Computed values

[r²SCAN] TaW2Mo (Immm): magnetic moment = 0.00 μB/atom
[r²SCAN] Mg2Ni9Sr (P4/mbm): bulk modulus = 123 GPa
[r²SCAN+rVV10] AgIn3Se3Te2 (P1): shear modulus = 14 GPa, Young's modulus = 37 GPa
[r²SCAN+rVV10] Bi7MoN8O32 (Cm): formation energy = -0.76 eV/atom
[r²SCAN+rVV10] Al2CdCsGa3Se9Te3Zn3 (P1): calculated band gap = 2.24 eV
[r²SCAN+U] FeGa3O6 (P21/m): bulk modulus = 176 GPa
[r²SCANh] Ba23Mo8O48Sn (P1): calculated least direct gap = 2.56 eV, calculated band gap with spin-orbit coupling = 2.48 eV, density = 6.06 g/cm³, energy above competing phases = 29 meV/atom
[r²SCAN+rVV10] Cd8Hg2MgReS12 (P1) (remark: the magnetic order is undecided): largest atomic moment = 0.18 μB, magnetisation = 0.00 T, size of the spin polarisation at Fermi level = 0.00 %, lead of parallel spins over the best other order = -4 meV per magnetic atom
[r²SCAN] orthorhombic CuLa2O4: shear modulus = 65 GPa, Young's modulus = 168 GPa [measured: shear modulus 62.92 GPa (ceramic, corrected to zero porosity), Young's modulus 152 GPa (ceramic, corrected to zero porosity)]
[r²SCAN] alpha-Na3O4P: shear modulus = 29 GPa, Young's modulus = 75 GPa
[DD-RSH-CAM with spin-orbit coupling] Bi5I8La3O8 (Cmm2): calculated excess of the least direct gap over the band gap by DD-RSH-CAM = 0.01 eV
[RPA, on RPBE's structures] AlGa2Ni4PSi4(111) surface (P-42m), sites: 2: adsorption energy of H in the RPA = -0.17 eV, adsorption energy of CO in the RPA = -0.33 eV, adsorption energy of H less that of CO in the RPA = 0.15 eV
[HSE06] B11BeLiMgSi2 (Cmc21): calculated least direct gap = 2.52 eV
[r²SCAN] AuCd16Ge8Si8P31 (P1), (10-1) surface: surface energy = 0.76 J/m2
[r²SCAN+D4] CuSb2Te (P-3m1): bulk modulus = 32 GPa
[r²SCAN+rVV10] CsMo3Te3 (P63/m), hydrogen interstitial (remark: may include the filling of a band): binding energy of one added H atom = -0.41 eV